Simulation summary

Calculations on a film, in (110) orientation, of HgSr (film thickness ~8 Å) with PBE+D3(BJ) yield a workfunction of 2.80 eV.